DD-PBE0 on HSE06 geometries run on monoclinic HfO2 [P21/c], interstitial H next to interstitial N, charge -1, spin 1/2, about C1 symmetry, nucleus: Hf with 7 O at 2.05 to 2.36 Å and 1 N at 2.32 Å, 2.32 Å from the atom with the most spin (remark: this charge is never the stable one; the isotropic part lacks core polarization) finished: ¹⁷⁷Hf Fermi contact hyperfine interaction = 37.1 MHz, dipolar ¹⁷⁷Hf hyperfine coupling constant T (A∥ = a_iso + 2T) = 4.82 MHz